Calculated properties

1. Cu₂NiO₄Si in P2/m: r2SCAN+U shear modulus 74 GPa, E 197 GPa
2. (101)-oriented GaGeN₃Zn surface in C222₁: r²SCAN E_surf 1.96 J/m^2
3. wurtzite magnesium telluride in P6₃mc, carriers: holes: a model fitted to full electron-phonon transport (PBEsol, on bands fitted to HSE06's, with spin-orbit coupling) maximum p-type power factor (direction-averaged, from a model fitted to full matrix elements) 6.4 μW/(cm K²)
4. Al₂Ba₃O₈Th in P2₁: GGA-PBEsol net magnetic moment μ 0.00 Bohr magnetons per atom
5. (415̄0)-oriented BiIrTe₆ surface in R3̄: r²SCAN work function φ 5.14 eV
6. (021)-oriented Cs₂GeMgTe₄ surface in Fddd: r2SCAN+rVV10 E_surf 0.24 J/m^2
7. Mg8Ti3TaCO7N4 in P3m1: r²SCAN net magnetic moment μ 0.00 Bohr magnetons per atom
8. InNSZn in Pmn2₁, temperature: 300, grain: 20: r2SCAN+rVV10 lattice thermal conductivity along the most conductive direction at 300 K (BTE, r2SCAN) 32.37 W/(m·K), Tr(κL)/3 of the isotopically pure material at 300 K (BTE, r2SCAN functional) 28.87 W/(m·K), proportion of heat-carrying phonon scattering due to four-phonon interactions in an r2SCAN BTE calculation at 300 K 11.3 %, Λ at κ_cum/κL = 0.5 (r2SCAN phonon BTE, 300 K) 226.4 nm, phononic thermal conductivity κph parallel to the crystallographic a axis at 300 K from the BTE at the r2SCAN level 32.37 W/(m·K), κph(300 K) parallel to b from the Peierls–Boltzmann equation at the r²SCAN level 23.48 W/(m·K)
9. CrS₃Si in R3̄: r2SCAN+rVV10 theoretical Eg 1.75 eV
10. BaMgNi₂O₆ in R3̄: r²SCAN cell volume per atom 13.3 Å^3/atom
11. Ga₁₂O₁₉Zn in R3̄: HSE theoretical Eg 3.96 eV
12. AsMo₂Te₄ in P3̄m1, temperature: 300: Boltzmann equation in the hybrid HSE06+D3 (remark: k-mesh untested) HSE06-BTE ⟨κl⟩ at 300 K 17.14 W/(m·K), κL along the lowest-κ direction at 300 K (HSE06, BTE) 1.92 W/(m·K), lattice thermal conductivity anisotropy ratio κ_max/κ_min at 300 K (BTE, HSE06) 12.88
13. ScGe in Cmcm: r²SCAN formation energy -0.90 eV per atom
14. Al₂C₂Sm in P6₃/mmc: r²SCAN bulk elastic modulus 151 GPa
15. BiHfTaMoS6 in P63/m: GGA-PBEsol shear modulus 49 GPa, E 123 GPa
16. AsCuSiZr in P4/nmm: r²SCAN net magnetic moment μ 0.00 Bohr magnetons per atom
17. Al₆Sb₄Te₃ in Imm2, temperature: 300: Boltzmann equation in r2SCAN+rVV10 Tr(κL)/3 at 300 K from DFT (r2SCAN) and the Boltzmann transport equation 5.27 W/(m·K), lowest directional κL at 300 K (r2SCAN+vdW) 2.19 W/(m·K), lattice thermal conductivity anisotropy κ_max/κ_min at 300 K (dispersion-corrected r2SCAN) 4.6, average frequency-normalised phonon broadening at 300 K from r2SCAN including dispersion interactions 0.5 %, off-diagonal fraction κOD/κL at 300 K (BTE, r2SCAN) 2.01 %
18. (001)-oriented AgCu₂TaTe₄ surface in P4̄2m: r2SCAN+rVV10 E_surf 0.48 J/m^2
19. SiPF7 in P1, (111) surface: r2SCAN+rVV10 E_surf 0.11 J/m^2
20. CsO₇P₂Sb in C2: r²SCAN volumetric mass density 3.68 g/cm^3, energy relative to competing phases 45 meV/atom, E_coh 4.89 eV per atom
21. Au₇Ge₂Ru₆Si₃ in P4/mmm: r²SCAN cell volume per atom 14.8 Å^3/atom
22. GaRu₃Y₃ in Cmcm: r²SCAN net magnetic moment μ 0.00 Bohr magnetons per atom
23. Ca₅In₂P₄Sb₂ in Pbam: r²SCAN shear modulus 30 GPa, E 75 GPa
24. YNbB4 in Pmmm, (111) surface: r²SCAN E_surf 2.30 J/m^2
25. N₄Sc₃V in P6₃/mmc: r²SCAN net magnetic moment μ 0.00 Bohr magnetons per atom
26. BeSiS3 in C2221: HSE theoretical lowest direct bandgap 3.86 eV
27. B₂HgS₂ in P3̄m1, element: Hg: a learned potential, harmonic, on a structure that the potential relaxed and DFT didn't MLIP-predicted lowest ω_opt(Γ) (< 0 if imaginary) 11 cm-1, ω_max(Γ) (MLIP, no LO-TO splitting) 1047 cm-1, phonon ω_min over cell-doubling q (ML potential, < 0 if imaginary) 6 cm-1, largest imaginary phonon frequency from a machine-learning potential (given as negative, 0 if none) 0 cm-1, MLIP maximum phonon frequency 1047 cm-1, MLIP-predicted mean phonon wavenumber 416 cm-1
28. ordered CsSb₀.₅As₀.₅ in P2₁2₁2₁: r2SCAN+rVV10 net magnetic moment μ 0.00 Bohr magnetons per atom
29. La3PrSn4O14 in R-3m: r²SCAN formation energy -2.80 eV per atom
30. GaGe₃Ru₄ in Im3̄m: r2SCAN+rVV10 volumetric mass density 10.70 g/cm^3, energy relative to competing phases 13 meV/atom, E_coh 5.54 eV per atom, density of states at the Fermi energy 0.23 per eV per atom
31. bismuth triborate (BiB₃O₆) in Pna2₁: r²SCAN formation energy -2.29 eV per atom
32. Ag₂SiTe₄Zn in I4̄, temperature: 300, mass of: Ag, mass: 53.0: Boltzmann equation in r2SCAN+rVV10, with Ag's mass set to 53 average lattice thermal conductivity at 300 K (BTE, r2SCAN) with the atomic mass of one element changed 1.53 W/(m·K), lattice thermal conductivity along the most conductive direction at 300 K (BTE, r2SCAN, atomic mass of one element changed) 1.55 W/(m·K), κ_lat along the lowest-conductivity axis (T = 300 K, BTE, r²SCAN, mass of one atomic species changed) 1.47 W/(m·K), lattice thermal conductivity anisotropy κ_max/κ_min at 300 K with one element's mass changed (BTE, r2SCAN) 1.06, r2SCAN BTE isotope-pure κph at T = 300 K, averaged over directions, with one element assigned a different mass 1.54 W/(m·K), mean relative phonon linewidth at 300 K (BTE, r2SCAN, one element's mass changed) 3.29 %